At the DFT (r2SCAN) level, the (150) LuNi surface (space group Cmcm) (NM calculation) shows a surface energy per unit area of 1.43 J m-2.
According to DFT (r2SCAN), the (21̄1̄2) Ca₂LaHf₆N₉ surface (space group P3̄1m) has a surface energy per unit area of 1.33 J m-2.
At the DFT (PBEsol) level, the (101) surface of ZnSc11N12 (space group Cmmm) shows a surface energy per unit area of 1.58 J m-2.
According to DFT (r2SCAN), the (20-1) surface of CdIn3GeN5 (space group P21) has a surface energy per unit area of 1.47 J m-2.
According to DFT (r2SCAN), the (311) surface of Ni20Sn2GeB6 (space group Fm-3m) (no spin) has a surface energy per unit area of 2.31 J m-2.
According to DFT (r2SCAN), the (101̄) KAgZnSiO₄ surface (space group Pc) (remark: may be polar) has a surface energy per unit area of 0.76 J m-2.
At the DFT (PBEsol) level, the (10-10) surface of AuReN2 (space group P63/mmc) shows a surface energy per unit area of 2.25 J m-2.
According to r2SCAN+rVV10, the (001) surface of PdSeS (space group P21/c) has a surface energy per unit area of 0.24 J m-2.
According to r2SCAN+rVV10, the (100) SiAs₂Te₄ surface (space group P4₂/m) has a surface energy per unit area of 0.12 J m-2.
According to DFT (r2SCAN), the (100) Ga₄SnGeS₂ surface (space group I4̄) has a surface energy per unit area of 0.63 J m-2.
According to DFT (r2SCAN), the (022̄1) WO₃ surface (space group R3c) (remark: perhaps lowered by a distortion) has a surface energy per unit area of 0.67 J m-2.
According to DFT (PBEsol), the (105) surface of Hf2N2Te (space group I4/mmm) has a surface energy per unit area of 0.78 J m-2.